Simulation summary

Hf1 Mo1 P1 (space group P-62m, hexagonal), on the lattice of HfTiP by BEEF-vdW => density of electronic states g(E) within roughly 0.2 eV on either side of the Fermi level 0.447 states/eV per atom
Ag1 Cd1 Ge1 Na1 Se4 (space group I-4, tetragonal) by DFT (PBEsol) (remark: doubtful: the cell and its end members may not have kept one structure) => mixing enthalpy with respect to I-4 Na2CdGeSe4 and I-4 Ag2CdGeSe4 -7.542 meV atom⁻¹
BaAuInGe2 (space group I4mm), on the lattice of BaAuAlGe2 by r2SCAN meta-GGA => density of electronic states g(E) within roughly 0.2 eV on either side of the Fermi level 0.323 states/eV per atom, orientationally averaged unscreened plasma frequency 5.526 eV, intraband plasma energy for polarisation parallel to the basal plane 6.090 eV, intraband plasma frequency ωp (E ∥ c) 4.176 eV, bulk resistivity × MFP, directional mean 16.16 10⁻¹⁶ Ω m², in-plane ρλ product 13.66 10⁻¹⁶ Ω m²
NbIrPb (space group F-43m) by evGW0@PBEsol => computed band gap 1.03 eV